Fe2PtPd2Ni2 (C2/m) by DFT (r2SCAN) -> net magnetic moment 1.3 μB/atom
Cd7ZnSeTe7 (R3m), +2% biaxial strain in the (0001) plane by MACE-MPA-0 (machine-learned potential) -> energy relative to the unstrained cell 5.556 meV/atom, mean in-plane stress, positive in tension 1.241 GPa
Ta₂Ir₅Rh (Amm2) by PET-OMat-S (machine-learned potential) -> shear modulus (Hill average) 160.8 GPa, Young's modulus (Hill average) 414.2 GPa, Poisson's ratio (Hill average) 0.288, longitudinal speed of sound in a polycrystal 5.241 km/s, transverse speed of sound in a polycrystal 2.859 km/s, elastic Debye temperature 384.6 K
Fr2KGaCl6 (Fm-3m) by PET-MAD-S 1.6 (machine-learned potential) -> lowest optical phonon at the zone centre (negative if imaginary) 37.58 cm⁻¹
Ca₂MgHgSb₄ (I4̄m2) by DFT-PBEsol -> volume 26 Å³/atom
TaFeCo₄ (F4̄3m) by hybrid DFT (HSE06) -> density of states within about 0.2 eV of the Fermi level 0.323 states/eV per atom, spin polarisation near the Fermi level 0.23 %, largest spin moment on one atom 3.265 μB
ScSCl (R3m) by rev-vdW-DF2 -> bulk modulus 20 GPa
In₄Ga₂N₃As₃ (P3m1), biaxial ε∥ = +0.75%, (0001) plane by DFT (r2SCAN) -> density of states within about 0.4 eV of the Fermi level 0.116 states/eV per atom, energy relative to the unstrained cell 1.019 meV/atom, mean in-plane stress, positive in tension 1.110 GPa
Ag₉Au (Pmmm) by DFT (LDA) -> calculated band gap 0.0 eV
CoAgCu₂ (Pmm2) by DFT-PBEsol -> density of states within about 0.2 eV of the Fermi level 0.684 states/eV per atom, spin polarisation near the Fermi level -51.37 %, largest spin moment on one atom 1.687 μB
Sr₂Sn₃O₈ (C2/m) by hybrid DFT (HSE06) -> calculated smallest direct gap 4.505 eV
delafossite YCuO₂ (R3̄m), (0001) plane strained biaxially by +3%, remaining dimensions unchanged by DFT-PBEsol (remark: doubtful) -> mean electron effective mass 0.75 m_e
Pt₂NbGe₂ (I4/mmm) by hybrid DFT (HSE06) -> lowest optical phonon at the zone centre (negative if imaginary) -60.82 cm⁻¹
Na₂Li₂MgZnTe₄ (Cm), ε = +3.6% along [010], all other strain components zero by hybrid DFT (HSE06) -> mean electron effective mass 0.19 m_e
Ba₃Ga₂O₆ (I4/mmm), P = 20 GPa by DFT-PBEsol -> mean electron effective mass 0.47 m_e
AgPbSeF (P4/nmm) by hybrid DFT (HSE06) -> calculated band gap 2.0 eV
SrHgF₄ (Cmcm) by WC (remark: doubtful: it includes the strain energy of another functional's geometry) -> formation energy -2.7 eV/atom
Ba₂RuFeO₆ (Fm3̄m), [111] axis strained uniaxially by +1.5% by r²SCAN+rVV10 -> calculated band gap 0.2 eV
HgWO₄ (C2/c) by r²SCAN0 -> calculated smallest direct gap 5.210 eV
V₂B (I4/mcm), P = 20 GPa by DFT (r2SCAN) -> density of states within about 0.2 eV of the Fermi level 0.531 states/eV per atom
WS₃ (Pm3̄m), ε = +1% along [111], all other strain components zero by DFT-PBEsol -> energy relative to the unstrained cell 0.905 meV/atom, uniaxial stress, positive in tension 1.338 GPa
HgBr (I4/mmm), lattice fixed to that of HgCl by rev-vdW-DF2 -> calculated band gap 1.4 eV
SrCaY4O8 (Amm2) by DFT-PBEsol -> calculated band gap 3.1 eV
hexagonal La₂O₃ (P3̄m1), biaxial ε∥ = -2%, (112̄0) plane by PBE0@PBE -> calculated smallest direct gap 6.525 eV; vs experimental value: La2O3 (C-form, Ia-3): optical gap = 5.6 eV (film, onset of strong absorption, UV absorption edge)